| Crystal | Space group | Case | Method | Remark | Result | experiment |
|---|---|---|---|---|---|---|
| Sn₂SeTe | Pmmn, #59 | - | HSE06 | - | cell volume per atom 30.4 Å3/atom | - |
| monoclinic zirconium dioxide | P2₁/c, #14 | at 5 GPa | PET-OMAD-S (machine-learned potential) | - | Tr(κL)/3 at room temperature 13.05 W m⁻¹ K⁻¹; direction-averaged lattice contribution to the thermal conductivity at room temperature with every element isotopically pure 13.22 W m⁻¹ K⁻¹ | ZrO2 (monoclinic, P21/c) at ambient pressure: thermal conductivity 7.1 W/(m K) (ceramic, 298 K) |
| Sc₄P₃S | Pm-3m, #221 | - | r2SCAN | - | formation energy per atom -1.86 eV per atom | - |
| IrSi₂ | Fm-3m, #225 | - | WC | - | electronic density of states near the Fermi level (within about 0.2 eV) 0.335 states/eV per atom; average Fermi velocity 7.822 10⁵ m/s | - |
| TiNbGaAl | Pmmm, #47 | +2% biaxial strain in the (100) plane | vdW-DF3-opt2 | - | cell volume per atom 16.1 Å3/atom | - |
| Ti₃CN₂ | I4/mmm, #139 | - | MS0 | - | electronic density of states near the Fermi level (within about 0.2 eV) 0.336 states/eV per atom | - |
| Cu₂HgSiSeTe₃ | Cm, #8 | -3.6% uniaxial strain along [100], other dimensions held | r2SCAN | - | lowest ω_opt(Γ) (< 0 if imaginary) 33.31 1/cm | - |
| CrP₂ (chromium diphosphide) | P-6m2, #187 | - | BEEF-vdW | - | VRH shear modulus G 73.99 GPa; polycrystalline Young's modulus (Hill) 187.1 GPa; c11 168.9 GPa; c12 82.10 GPa; c13 83.89 GPa; c33 450.7 GPa | - |
| Zr₂AuCu | P4/mmm, #123 | - | HSE06 | doubtful | electronic density of states near the Fermi level (within about 0.2 eV) 0.867 states/eV per atom | - |
| VIr₂Rh | P4/mmm, #123 | - | HSE06 | without LO-TO splitting | ω_max(Γ) 241 1/cm | - |
| Pd₄Si | Cmmm, #65 | - | optPBE-vdW | - | cell volume per atom 15.7 Å3/atom | - |
| YHfAu4 | P4/mmm | - | mBEEF | - | electronic density of states near the Fermi level (within about 0.2 eV) 0.268 states/eV per atom | - |
| MnCo₂Zn₄ | R-3m, #166 | - | r2SCAN | - | electronic density of states near the Fermi level (within about 0.2 eV) 0.409 states/eV per atom; spin polarization near EF -17.44 %; largest local spin magnetic moment μ_spin 3.583 μB | - |
| AlAs (aluminum arsenide) | - | +3% uniaxial strain along [110] | CHGNet 0.3.0 (machine-learned potential) | - | E_strain 1.235 meV/atom; tension-positive uniaxial stress 0.567 GPa | - |
| SrSn₂SbAs | C2/m, #12 | - | vdW-DF-cx | - | formation energy per atom -0.52 eV per atom | - |
| ZrRuNiMg | F-43m, #216 | on the lattice of ZrRuNiIn | PBEsol | doubtful | largest local spin magnetic moment μ_spin 0.000 μB; Drude ħω_p (rms average over x, y and z) 2.578 eV | - |
| In₂Al₂PAs₃ | P3m1, #156 | +2.4% biaxial strain in the (10-10) plane | PBEsol | - | E_strain 11.13 meV/atom; average in-plane stress (tensile positive) 2.939 GPa | - |
| Hg₂ZnSeTe₂ | Imm2, #44 | -2.4% uniaxial strain along [100] | SOGGA11 | - | E_strain 3.008 meV/atom; tension-positive uniaxial stress -1.123 GPa | - |
| Ba₂V₃O₉ | P2₁, #4 | +2.25% uniaxial strain along [001], other dimensions held | PBEsol | without LO-TO splitting | ω_max(Γ) 904 1/cm | - |
| Ta5Pb | Cmmm | - | r2SCAN | - | density 16.38 g cm⁻³; ⟨dNN⟩ 2.850 Å; a 4.659 Å; b-axis length 13.79 Å; lattice constant c 3.508 Å; mean bond length between the Pb site and its 14 nearest neighbours 3.114 Å | - |
| Nb6C2ON3 | Cm | - | r2SCAN | - | a 10.56 Å; b-axis length 5.858 Å; lattice constant c 5.206 Å; density 7.556 g cm⁻³; ⟨dNN⟩ 2.088 Å; lattice angle β of the conventional cell 119.2 deg | - |
| Co2Sn3Pb | Fmm2 | at 8 GPa | r2SCAN | without LO-TO splitting | ω_max(Γ) 243 1/cm | - |
| KNaYScS₄ | P2/m, #10 | - | PBEsol | - | lowest ω_opt(Γ) (< 0 if imaginary) 91.29 1/cm; average high-frequency dielectric constant 5.583; mean long-wavelength refractive index 2.363 | - |
| LuScCS | R3m, #160 | - | PBEsol | - | electronic density of states near the Fermi level (within about 0.2 eV) 0.079 states/eV per atom; VRH shear modulus G 93.18 GPa; polycrystalline Young's modulus (Hill) 223.7 GPa; c11 249.6 GPa; c12 65.95 GPa; c13 63.49 GPa | - |
| Ti₆AlSb₂ | P-62m, #189 | - | r2SCAN | - | formation energy per atom -0.48 eV per atom | - |
| SrAu₂Ga | R-3m, #166 | - | PET-OMAD-S (machine-learned potential) | - | bulk modulus K 60 GPa | - |
| Tl₂SnPbTe₃ | Cm, #8 | - | PBEsol | - | cell volume per atom 33.3 Å3/atom | - |
| AlLaRu2Ge2 | P4mm | - | r2SCAN | - | bulk resistivity × MFP, c direction 12.96 10⁻¹⁶ Ω m² | - |
| ScClBr₂ | C2/m, #12 | - | rVV10 | - | cell volume per atom 29.2 Å3/atom | - |
| GaAl2BAs4 | P3m1 | - | LDA | - | formation energy per atom -0.14 eV per atom | - |
| Ba₂ScTaO₆ | C2/m, #12 | - | PBEsol | - | VRH shear modulus G 100.1 GPa; polycrystalline Young's modulus (Hill) 249.3 GPa; ν_VRH 0.245; speed of sound (longitudinal, polycrystalline) 6.422 km/s; polycrystalline transverse sound velocity 3.732 km/s | - |
| MgGa2Se4 | P-42m | - | r2SCAN | - | density 4.488 g cm⁻³; ⟨dNN⟩ 2.451 Å; a 5.485 Å; lattice constant c 5.900 Å; mean bond length between the Ga site and its 4 nearest neighbours 2.432 Å | - |